Simulation summary

Compound  Space group  Functional  V/N [Å³/atom]
CoRh2Se2S2  #74  SevenNet-0 (machine-learned potential)  17.7
Ta2Ge  #62  r2SCAN  16.9